Calculated properties

Formula, Space group, Case, Functional, Remark, Formation energy [eV per atom], experiment
TaHfS2Se2, Cm, "2D sheet, layer number N = 1", r2SCAN+SOC, doubtful: it includes the strain energy of another functional's geometry, -1.32, -
CsTlSe2, I4/mcm, -, GGA-PBEsol, -, -0.66, -
In7N2PAs4, Imm2, -, rMS-RPBEl, doubtful: it includes the strain energy of another functional's geometry, 0.05, -
NbLaNaKO5, P4/nmm, -, SevenNet-l3i5+D3(BJ) (machine-learned potential), -, -2.72, -
Ga5Al2N7, Imm2, -, r2SCAN+SOC, doubtful: it includes the strain energy of another functional's geometry, -0.92, -
MgRuRhSi, F-43m, -, SevenNet-l3i5 (machine-learned potential), -, -0.60, -
Co4Pt3Pd2Ni, P4/mmm, -, HSE, doubtful: it includes the strain energy of another functional's geometry, -0.33, -
Fe3Ni5, Cmmm, -, PET-OMat-S (machine-learned potential), -, -0.06, -
SnTa2Te6, C2/m, -, r2SCAN+rVV10, -, -0.33, -
RuIr3Si2, Pmc21, -, HSE, -, -0.64, -
Ta3Mn3Co3AlGa2, Imm2, -, MACE-MPA-0 (machine-learned potential), -, -0.31, -
arsenic pentasulfide (As2S5), Fdd2, -, PET-OMat-S (machine-learned potential), -, -0.08, As2S5 (amorphous): formation enthalpy -146 kJ/mol (298.15 K)
Bi2S2Se, Immm, -, MACE-MPA-0+D3(BJ) (machine-learned potential), -, -0.39, -
LaSbO4, I41/a, -, r²SCAN, -, -2.59, -
ordered Cd0.75Hg0.25Se0.75S0.25, Amm2, -, r²SCAN, -, -0.62, -
Ga4In3TlC6, Pm, -, OFR2, doubtful: it includes the strain energy of another functional's geometry, 0.78, -
Al3CuTi2, P63/mmc, -, GGA-PBEsol, -, -0.39, -
ordered RbNa0.5Li0.5CuAs, Pm, -, GGA-PBEsol, -, -0.32, -
ordered LaIr2Si0.75Ge1.25, C2, -, r²SCAN, -, -0.98, -
Cr3Au5, Cmmm, -, GGA-PBEsol, not the ground state, 0.25, -
Sn2Se3Te, Cc, -, rev-vdW-DF2, -, -0.26, -
ordered Sc2Hf1.5Ti0.5Ir3, Cm, -, GGA-PBEsol, -, -0.87, -
Sn4NiLa2, Amm2, -, HSE, doubtful: it includes the strain energy of another functional's geometry, -0.76, -
NiPt2CoFe2, P4mm, -, r²SCAN, -, -0.18, -